r2SCAN on r2SCAN+rVV10 geometries run on dried amorphous SiO2, with strained, exposed Si and 1.4 free OH per nm², surface O atom (bonded to Si, and to Ta of the adsorbate; 0.5 Å below the adsorbate-free surface's top heavy atom) beside reacted Ta(NMe2)5 (split into C8H24N4Ta (on O) and C2H6N (on Si)), coverage 0.69 per nm² (remark: one small patch, and a learned potential made the glass; the surface is metastable, as it has a lower form; other products may be lower) finished: ground-state Bader charge of O = -1.47 e, q_Bader(O) with the core hole (hole charge included) = -0.85 e
r2SCAN on r2SCAN+rVV10 geometries run on bare monoclinic HfO2(-111), O atom (in ClMoO2; bonded to Mo, and to Hf of the surface; O-Mo 1.76 Å, O-surface Hf 2.29 Å) of the adsorbed product of the step MoO2Cl2 → MoO2Cl* + Cl*, coverage 0.76 per nm² (remark: the product may have lower forms) finished: ground-state Bader charge of O = -0.98 e, q_Bader(O) with the core hole (hole charge included) = -0.65 e, extra electrons in the adsorbate's Bader volumes with the core hole relative to the ground state (overestimate of charge transfer) = 0.38
r2SCAN on r2SCAN+rVV10 geometries run on bare α-Al2O3(0001), surface O atom (bonded to 3 Al, and to W of the adsorbate; 0.1 Å above the adsorbate-free surface's top heavy atom) beside intact adsorbed W(NtBu)2(NMe2)2, coverage 0.73 per nm² finished: ground-state Bader charge of O = -1.59 e, q_Bader(O) with the core hole (hole charge included) = -0.94 e